[r2SCAN] (1 1 1)-oriented CaF2-type NiSi2 surface, 15.6 Å film (remark: doubtful: it includes the strain energy of another functional's geometry): surface energy = 1.11 J m-2
[LDA] BiSb3O4Br4, Si atom occupying a Sb lattice site (site 2 of 2) in a sheet, 1 in 6 (remark: doubtful): WF = 4.71 eV
[PBEsol+D3] (1 0 0)-oriented Mg2SnO4 surface (Pbam, no. 55), 5.2 Å film: conduction band minimum below the vacuum level = 4.47 eV
[r2SCAN] ordered Si0.5Ge0.25Sn0.25 (R3m, no. 160), Bi atom occupying a Sn lattice site, 1 in 7: N(E) within ~0.4 eV of EF = 0.170 states/eV per atom